Calculated properties

At the r2SCAN level, cleavage along the (011) plane of orthorhombic TiSi2 (Cmcm) (C49-type structure, axes a < c < b, cut along a corrugated surface whose sides mesh by 0.40 Å, Si terminating both sides) shows a longitudinal elastic stiffness along the plane's normal of 326 GPa.

According to rev-vdW-DF2, CH2C(C)CH* dissociation into CH2CC* and CH* on the Al/Ru-terminated RuAl(110) surface (remark: this method missed its lab check) has an activation barrier from the adsorbed reactant of 0.44 eV.

According to r2SCAN with HSE06 band edges, Pd on the Ga site in 3C-GaP (remark: less sure for a partly filled d or f shell) has a transition level above valence band (0/-1) of 0.78 eV, a transition level below conduction band (0/-1) of 1.48 eV, a transition level above valence band (-1/-2) of 1.54 eV and a transition level below conduction band (-1/-2) of 0.72 eV.

At the LDA level, wurtzite ZnO doped with 25% Ca on the cation sites ((0001) film, equibiaxial strain -3%, one SQS realization (Zn36Ca12O48), lowest unconstrained path found for polarization switching in 48 f.u.) (remark: not checked against measurements) shows a switching barrier of 54.5 meV per formula unit.

At the DD-r2SCAN level, Co on the Al site in rhombohedral AlLaO3 (R-3c) (spin magnetic moments of 0 and 1 μB in charge states 0 and -1, respectively, metastable in charge state -1) (remark: a lower electronic state was found) shows a mass-weighted displacement ΔQ between the charge states (0/-1) of 1.83 amu^½ Å and a largest displacement of an atom between the charge states (0/-1) of 0.13 Å.

At the LDA level, HfO2:(Al,Mo) in the polar Pca2₁ phase, on 12.5% and 6.25% of cation sites respectively (zero external stress, one special quasi-random Hf26Al4Mo2O64 cell, domain-wall-free switching with interchange of the spacer and polar layers) (remark: not checked against measurements) shows an energy of the reversed state relative to the start, with the dopants left in place of -15.5 meV per formula unit and a spontaneous polarization (half the charge switched along c) of 44.3 μC/cm².

At the binary-encounter-Bethe (BEB) theory on G0W0 levels//ωB97X-D3(BJ) level, gaseous TeCl(SH) (name: chloro(sulfanyl)tellurium) (remark: this method missed its lab check) shows a peak total electron-impact ionization cross section of 13.2 Å².

At the LAK with a full core hole on r2SCAN geometries level, an O atom (neighbours Ga at 1.88 Å (which has 4 O), In at 2.01 Å (4 O), Zn at 2.05 Å (4 O)) in amorphous InGaZnO4 of low density (5.53 g/cm³) (defect-free, quenched sample 7, 1 eV broadening, energy scale calibrated to ZnO's measured peak) (remark: not checked against measurements; a learned potential made the glass) shows a peak cross-section of the O K-edge absorption (1st of 5 peaks) of 0.35 Mb, a peak cross-section of the O K-edge absorption (2nd of 5 peaks) of 0.85 Mb, a peak cross-section of the O K-edge absorption (3rd of 5 peaks) of 0.93 Mb, a peak cross-section of the O K-edge absorption (4th of 5 peaks) of 0.48 Mb and a peak cross-section of the O K-edge absorption (5th of 5 peaks) of 0.37 Mb.

At the HISS level, the Sn-Ni pair (Sn(Si)–Ni(i)) in diamond cubic Si (Fd-3m) (net magnetization 1 μB (q = +1), 0 μB (q = 0)) (remark: the pair isn't bound at some charges; such values missed their lab check) shows a relaxation energy (charge +1, from the geometry of charge 0) of 0.11 eV, a Huang Rhys factor (charge +1, from the geometry of charge 0) of 4.4, an effective phonon energy (charge +1, along the +1/0 configuration coordinate) of 26 meV, a relaxation energy (charge 0, from the geometry of charge +1) of 0.11 eV, a Huang Rhys factor (charge 0, from the geometry of charge +1) of 4.3 and an effective phonon energy (charge 0, along the +1/0 configuration coordinate) of 26 meV.

According to PBEsol, the band of the antisymmetric deformation of CH3 bonded to C (3 modes per cell) at the reacting site before the step O-H* + (O)2Hf(NEtMe)2* → (O)3Hf(NEtMe)* + HNEtMe (earlier: Hf(NEtMe)4 binds at O-H and loses NEtMe as HNEtMe, then the grafted group loses NEtMe as HNEtMe to another O-H) on amorphous SiO2 with a surface OH density of 4.1 nm⁻² (cell covering 1.5 square nanometres) (remark: not checked against measurements; one small patch, and a learned potential made the glass; rough, from few k-points) has an infrared intensity (per cell, summed over both in-plane directions) of 25 km/mol.

At the DD-r2SCAN level, F on O's site next to Sc on Hf's site in HfZrO4 (Pc) (an ordered alloy, in its lowest form at each charge) (remark: not checked against measurements) shows a relaxation volume (charge -2, Fermi level at the valence band top) of 6.4 Å³, a relaxation volume (charge -2, Fermi level at the conduction band bottom) of 2.1 Å³, a slope of the formation energy with tensile biaxial strain in the (001) plane (charge -2, Fermi level at the valence band top) of -42 meV/% and a slope of the formation energy with tensile strain under uniaxial stress along [100] (charge -2, Fermi level at the valence band top) of 47 meV/%.

According to PBE0-D3(BJ)//ωB97X-D3(BJ), the gas-phase dissociative ionization e⁻ + SbCl3(PMe3) → SbCl3 + PMe3⁺ + 2 e⁻ (remark: not checked against measurements) has a thermochemical threshold energy at 0 K of 8.39 eV.

According to r2SCAN, an O atom (bonded to 2 Ga and 1 Zn; 3.77 Å from the defect) at interstitial H (charge -1; as H on metal; nearest metals Ga at 1.6 Å, Ga at 2.3 Å, Ga at 2.5 Å, Ga at 2.7 Å and Ga at 3.0 Å) in amorphous InGaZnO_x (In/Ga/Zn molar ratio 2/3/1) (remark: such values missed their lab check; a learned potential made the glass; usually not the lowest form at this charge) has a quadrupole coupling C_Q of ¹⁷O of 6.01 MHz and a field-gradient asymmetry η of 0.75.

At the HSE06 level, the B vacancy in h-BN (P63/mmc) (at the measured lattice, charge 0, spin 1/2, about C2v symmetry, nucleus: N with 3 B at 1.45 to 1.46 Å, 4.42 Å from the atom with the most spin, mean of 2 alike) (remark: may be spin-contaminated) shows an isotropic ¹⁴N hyperfine coupling a of -11.6 MHz, an axial ¹⁴N hyperfine coupling b (A∥ = a + 2b) of -2.48 MHz, a quadrupole coupling eQVzz/h of ¹⁴N of 0.47 MHz, a field-gradient asymmetry η of 0.78, a net spin on the atom (in its Voronoi cell) of -0.039 electrons and a net s spin on the atom (in its PAW sphere) of -0.004 electrons.

According to HSE06 ΔSCF, an O atom (bonded to 2 Si at 1.60 to 1.72 Å with an angle of 138°; 3.4 Å from the defect's centre; 0.1 Å into the amorphous SiO2 from the interface) at interstitial H (charge -1; 2.6 Å into the Si from the interface) in a stack of SiO2 on Si(110) (remark: atoms' shifts narrowly missed their lab check; one small model of the interface) has a core-level O 1s binding-energy shift (relative to the same atom without the defect) of -1.24 eV.

At the r2SCAN level, the B-Ga pair (B(Mg)–Ga(Mg)) in periclase (MgO) (most favourable atomic arrangement for each defect charge) (remark: not checked against measurements) shows a relaxation volume (charge 0) of 13.8 Å³, a slope of the formation energy with tensile biaxial strain in the (001) plane (charge 0, minimum over orientations) of -240 meV/%, a slope of the formation energy with tensile biaxial strain in the (001) plane (charge 0, maximum over orientations) of -116 meV/%, a slope of the formation energy with tensile strain under uniaxial stress along [110] (charge 0, minimum over orientations) of -145 meV/% and a slope of the formation energy with tensile strain under uniaxial stress along [110] (charge 0, maximum over orientations) of 35 meV/%.

According to r2SCAN, migration of the He interstitial in body-centered cubic Nb (path: the lowest for long-range travel) (remark: an unconfirmed saddle; the same calculation in PBEsol missed its lab check) has a migration volume (positive if pressure raises the barrier) of 0.3 Å³, a slope of the migration barrier with tensile biaxial strain in the (110) plane (minimum over orientations) of -3 meV/%, a slope of the migration barrier with tensile biaxial strain in the (110) plane (maximum over orientations) of -1 meV/%, a slope of the migration barrier with tensile strain under uniaxial stress along [100] (minimum over orientations) of -1 meV/% and a slope of the migration barrier with tensile strain under uniaxial stress along [100] (maximum over orientations) of -1 meV/%.

According to r2SCAN, an O atom (bonded to 2 In and 2 Zn at 1.99 to 2.19 Å) in amorphous InGaZnO_x (In/Ga/Zn molar ratio 5/1/3) (pristine structure from quench run 6) (remark: such values missed their lab check; a learned potential made the glass) has a quadrupole coupling C_Q of ¹⁷O of 3.39 MHz and a field-gradient asymmetry η of 0.38.

At the G0W0@ωB97X-D3(BJ)//ωB97X-D3(BJ) level, gaseous ZrCpBr (name: bromo(cyclopentadienyl)zirconium) (remark: not checked against measurements) shows a binding energy of occupied level 1 (counted from the highest, with levels of like energy grouped) of 6.4 eV, a binding energy of occupied level 2 (counted from the highest, with levels of like energy grouped) of 6.8 eV, a binding energy of occupied level 3 (counted from the highest, with levels of like energy grouped) of 9.5 eV, a binding energy of occupied level 4 (counted from the highest, with levels of like energy grouped) of 10.2 eV, a binding energy of occupied level 5 (counted from the highest, with levels of like energy grouped) of 10.8 eV and a binding energy of occupied level 6 (counted from the highest, with levels of like energy grouped) of 13.7 eV.

According to PBEsol, the band of the Si-H stretch of SiH bonded to two C and Si (one mode per cell) beside the reacting site before the step C2H2(g) → C2H2* (at the two atoms of one dimer (bare Si and bare Si)) on otherwise H-passivated cubic (3C) SiC(001)-2×1 (cell covering 1.5 square nanometres) has a mean length of the stretching bonds of 1.498 Å.

According to binary-encounter-Bethe (BEB) theory on G0W0 levels//ωB97X-D3(BJ), gaseous SnH3(CF3) (name: trihydrido(trifluoromethyl)tin) (remark: not checked against measurements) has an electron energy at the peak of the ionization cross section of 88 eV.

At the HSE06 on r2SCAN geometries level, As on P's site at the P core of the 90° Shockley partial in InP (F-43m) (Burgers vector 1/6⟨112⟩, line along ⟨110⟩, glide plane (111), core structure: glide set, with the double-period reconstruction, one defect per 16.7 Å of line) (remark: the same calculation in r2SCAN missed its lab check in Si) shows a binding energy to the dislocation (positive if they attract, Fermi level 0.55 eV above the valence band) of 0.10 eV and a binding energy to the dislocation (positive if they attract, Fermi level 1.35 eV above the valence band) of 0.10 eV.

At the r2SCAN level, an O atom (bonded to 1 In and 3 Zn at 1.94 to 2.24 Å) (the higher in coupling of 2 such) in a-InZnO (In:Zn = 1:5) (pristine structure from quench run 5) (remark: such values missed their lab check; a learned potential made the glass) shows a quadrupole coupling C_Q of ¹⁷O of -1.69 MHz and a field-gradient asymmetry η of 0.81.

According to r2SCAN+rVV10, the reaction Ga(CH3)3(g) + H* → Ga(CH3)2* + CH4(g) (exchange with a surface group; the two bonds swap partners) at a surface Ge atom next to Ge on H:Si(001)-2×1 (calculated in a cell of 2.36 square nanometers) has a zero-point correction to the activation barrier (from the adsorbed state) of 0.00 eV, a zero-point correction to the transition-state energy (relative to the separated reactants) of 0.01 eV, a zero-point correction to the adsorption energy before reaction of 0.02 eV and a zero-point correction to the reaction energy (from the separated reactants to the separated products) of 0.09 eV.